Calculated properties

Crystal; Space group; System; Method; Remark; Result
low-density amorphous InGaZnO4 (4.75 g/cm³); -; "Ga atom (bonded to 5 O; 3.08 Å from the defect) at an O vacancy holding one H (charge -1; as H on metal; the missing O was bonded to 2 In and 1 Zn; nearest metals In at 1.4 Å, In at 2.4 Å, Zn at 2.6 Å, Ga at 3.1 Å and In at 3.7 Å)"; r²SCAN; "not checked against measurements; a learned potential made the glass; metals trap two of the electrons, and in HSE06 such forms are almost never as stable as charge +1; without the cell's charged background, about 0.2 eV higher per unit of positive charge; with the core hole its sign may differ"; "initial-state ΔBE(Ga 1s) vs. the Ga mean in the defect-free film -0.03 eV; Ga 1s binding energy shift in the initial-state approximation, relative to the same atom without the defect -0.17 eV"
(101)-oriented α-cristobalite SiO2 with 4.9 × 10¹⁴ surface Si-CH3 groups/cm²; -; "surface O atom (bonded to 2 Si; 1.7 Å below the surface's top heavy atom; one of 4 alike)"; r2SCAN+rVV10; -; "minimum bond distance r_min(O–Si) 1.61 angstrom; longest O–Si bond length 1.62 angstrom"
step in which adsorbed BH3 and adsorbed Cl react to give adsorbed BH2 and adsorbed HCl on Ru(0001); -; -; harmonic transition-state theory on rev-vdW-DF2; "this method missed its lab check on barriers; no saddle, and the path may rise further"; "log10 of the forward rate coefficient in s⁻¹ per surface site at 200 °C, for unit coverages of the reactants -7.4; log10 of the forward rate coefficient in s⁻¹ per surface site at 300 °C, for unit coverages of the reactants -3.4; log10 of the forward rate coefficient in s⁻¹ per surface site at 400 °C, for unit coverages of the reactants -0.6; log10 of the site-normalized backward rate constant in s⁻¹ at unit coverages, 300 °C 12.6"
monoclinic HfO2; P21/c; La on Hf's site next to a vacancy of O, on the O site with 3 Hf neighbours at a mean 2.08 Å, net spin 0 μB at charge -1 and 1 μB at charge -2; r²SCAN; "one charge would lose its carrier to a band; such values missed their lab check"; "lattice relaxation energy in charge state -1, starting from the relaxed structure of charge state -2 0.75 eV; S (q = -1, from the q = -2 geometry) 19; effective harmonic phonon energy of the q = -1 potential energy curve in the -1/-2 configuration coordinate diagram 31 meV; effective harmonic phonon energy of the q = -2 potential energy curve in the -1/-2 configuration coordinate diagram 29 meV"
Al1 N1; P63mc, hexagonal; ordered substitutional alloy with Sc occupying 1/6 of the Al sites, wurtzite structure, neutral Al5ScN6 cell of symmetry P31m, in tension along [0001], other stresses relaxed; GGA-PBEsol; -; "true stress at 1% tensile strain 2.21 GPa; true stress at 2.5% tensile strain 5.80 GPa; true stress at 5% tensile strain 12.2 GPa; true stress at 7.5% tensile strain 18.7 GPa; true stress at 10% tensile strain 25.0 GPa; true stress at 12.5% tensile strain 30.5 GPa"
hydrogen-passivated silicon (110) surface outside the reaction site; -; reaction NH3(g) → NH2* + H* (dissociative adsorption) at two bonded surface atoms (bare Si and bare Si), 1.25 nm² cell; transition-state theory on HSE06-D3(BJ)//r2SCAN+rVV10 with a ωB97M-V cluster correction; r2SCAN+rVV10 missed its lab check on barriers; "log rate (base 10, s⁻¹ per free site) with the gas at 1 Torr as the initial state, at 600 °C 4.0; log rate (base 10, s⁻¹ per free site) with the gas at 1 Torr as the initial state, at 800 °C 3.7; log rate (base 10, s⁻¹ per free site) with the gas at 1 Torr as the initial state, at 1000 °C 3.6; log10(k/s⁻¹) from the adsorbed state at 400 °C 4.6; log10(k/s⁻¹) from the adsorbed state at 600 °C 6.5; log10(k/s⁻¹) from the adsorbed state at 800 °C 7.7"